Simulation summary

Within PBEsol on HSE06 geometries, a Ru-on-Si substitution in 4H-SiC (4H structure, defect charge +1, electron spin 1/2, hexagonal silicon lattice position, roughly C1 symmetry) (remark: sensitive to the k-mesh) is found to have a net spin magnetization summed over all C sites of 0.27 electrons, a net spin magnetization summed over all Ru sites of 0.56 electrons and a net spin magnetization summed over all Si sites of 0.17 electrons.
Within DD-PBE0 on HSE06 geometries, Co on a lattice site in cubic diamond (C) (-2 charge state, S = 3/2, nearly tetrahedral (Td) symmetry) is found to have a net spin magnetization summed over all C sites of 1.09 electrons and a net spin magnetization summed over all Co sites of 1.91 electrons.
Within DD-PBE0 on HSE06 geometries, the C-Ge pair (C_O–Ge_Zr) in monoclinic ZrO₂ (space group P2₁/c) (defect charge +1, S = 1/2, O position (4 × Zr, d_avg = 2.21 Å), ~C1 point symmetry) (remark: this charge is never the stable one) is found to have a net spin magnetization summed over all C sites of 0.72 electrons, a net spin magnetization summed over all Ge sites of 0.01 electrons, a net spin magnetization summed over all O sites of 0.22 electrons and a net spin magnetization summed over all Zr sites of 0.05 electrons.
Within r2SCAN on HSE06 geometries, C on O's site next to Sc on Hf's site in HfO2 (space group Pca21) (charge 0, spin 1/2, on the O site with 3 Hf at a mean 2.10 Å, about C1 symmetry) (remark: this charge is never the stable one; the electron may be partly the host's own) is found to have a net spin magnetization summed over all C sites of 0.61 electrons, a net spin magnetization summed over all Hf sites of 0.13 electrons, a net spin magnetization summed over all O sites of 0.24 electrons and a net spin magnetization summed over all Sc sites of 0.01 electrons.